Computed values

Formula & Space group & Case & Method & Remark & Formation energy [eV per atom] \\
\hline
Hf$_2$GeSiO$_8$ & Cmm2 & - & PBEsol & - & -2.82 \\
InScAlN$_3$ & C2/m & C2 ordered phase, 57% dissimilar pairs & PBEsol & - & -0.99 \\
BaPI & Cc & - & PBE+D3 & doubtful: it includes the strain energy of another functional's geometry & -0.88 \\
Ta2TiC2 & R-3m & - & PW91 & doubtful: it includes the strain energy of another functional's geometry & -0.79 \\